Calculations on SnHgZn2Te2Se2 (P1) with r²SCAN yield a heat of formation of -0.40 eV atom⁻¹.
Calculations on AlCu3Ni3Rh (R3m, #160) with r²SCAN yield a heat of formation of -0.08 eV atom⁻¹.
With r²SCAN, we obtain for Ag3SbTe4 (C2/m, #12) a heat of formation of -0.07 eV atom⁻¹.
Calculations on In4GaSb5 (I-4) with HSE06 yield a heat of formation of -0.23 eV atom⁻¹.
Calculations on Ba2SbVN4 (P4mm, #99) with GGA-PBEsol yield a heat of formation of -0.57 eV atom⁻¹.
Calculations on Cu3Pt2Ni (Pmmm, #47) with HSE06 (remark: doubtful) yield a heat of formation of -0.20 eV atom⁻¹.
With vdW-DF-C09, we obtain for MgTi3Fe4 (R-3m) (remark: doubtful: it includes the strain energy of another functional's geometry) a heat of formation of -0.13 eV atom⁻¹.
With TPSS, we obtain for CuBa2Cl6 (I4/mmm, #139) (remark: doubtful: it includes the strain energy of another functional's geometry) a heat of formation of -1.87 eV atom⁻¹.
Calculations on ordered In1.5Al1.5As2Bi (Cm, #8) with rev-vdW-DF2 (remark: doubtful: it includes the strain energy of another functional's geometry) yield a heat of formation of -0.13 eV atom⁻¹.
Calculations on V4Co3MgO12 (Im-3, #204) with BEEF-vdW (remark: doubtful: it includes the strain energy of another functional's geometry) yield a heat of formation of -1.85 eV atom⁻¹.
With AM05, we obtain for Co4Ir2MoNb (Amm2, #38) (remark: doubtful: it includes the strain energy of another functional's geometry) a heat of formation of -0.25 eV atom⁻¹.
Calculations on TcBa2S4 (I4/mmm, #139) with r²SCAN yield a heat of formation of -1.54 eV atom⁻¹.
Calculations on Al4GaN2As3 (I-4m2, #119) with r²SCAN yield a heat of formation of -0.62 eV atom⁻¹.
With r²SCAN, we obtain for ordered SnS0.25Se0.25Te0.5 (C2/m, #12) a heat of formation of -0.32 eV atom⁻¹.
With r²SCAN+rVV10, we obtain for Li2GeI4 (I4/mmm, #139) a heat of formation of -0.91 eV atom⁻¹.
Calculations on Cd2Ag2ScLaSb4 (P3m1, #156) with HSE06 yield a heat of formation of -0.55 eV atom⁻¹.
Calculations on Co3CuNi4 (P4/mmm) with SevenNet-0 (machine-learned potential) yield a heat of formation of 0.07 eV atom⁻¹.
With RPA@r²SCAN, we obtain for HNiSe2 (Pmn21) a heat of formation of -0.17 eV atom⁻¹.
Calculations on La3Ni2N6 (I4/mmm) with GGA-PBEsol (remark: not the ground state; doubtful) yield a heat of formation of -0.37 eV atom⁻¹.
Calculations on Sn2Cu2AgAu2 (C2/m, #12) with BEEF-vdW (remark: doubtful: it includes the strain energy of another functional's geometry) yield a heat of formation of 0.04 eV atom⁻¹.
Calculations on ordered Mg0.2Cd0.6Zn0.2S0.6Se0.4 (P1, #1) (P1 order with 45% unlike pairs) with GGA-PBEsol (remark: doubtful: it relaxed to a cell whose proportions differ from the given one's by over 8%) yield a heat of formation of -0.77 eV atom⁻¹.
Calculations on ordered Hf0.5Ti0.5TaSi4 (P2, #3) with optB86b-vdW yield a heat of formation of -0.49 eV atom⁻¹.
With HSE06, we obtain for Au7Cu (Fmmm) a heat of formation of -0.02 eV atom⁻¹.
With SG4, we obtain for ordered Ba0.75Ca0.25TaIr (I4mm, #107) a heat of formation of -0.23 eV atom⁻¹.
With r²SCAN, we obtain for YSrF5 (Immm, #71) a heat of formation of -4.26 eV atom⁻¹.
Calculations on W5Nb2Ta (Amm2, #38) with r²SCAN yield a heat of formation of -0.07 eV atom⁻¹.
With r²SCAN+D3(BJ), we obtain for ordered NbSe0.75S1.25 (P3m1, #156) a heat of formation of -1.14 eV atom⁻¹.
Calculations on TiAu2Ag6 (C2/m) with HSE06 yield a heat of formation of -0.03 eV atom⁻¹.
Calculations on AlTlRb2Cl6 (P4/mmm, #123) with rev-vdW-DF2 yield a heat of formation of -1.60 eV atom⁻¹.
Calculations on SnNi2Pd (P4/mmm, #123) with RPA@PBEsol (remark: doubtful: it includes the strain energy of another functional's geometry) yield a heat of formation of -0.30 eV atom⁻¹.
Calculations on a 2D slab of SnZrSSe3 with LDA yield a heat of formation of -0.81 eV atom⁻¹.
Calculations on ordered In0.75Ga0.25P0.5Sb0.5 (Amm2, #38) with MACE-MPA-0 (machine-learned potential) yield a heat of formation of -0.15 eV atom⁻¹.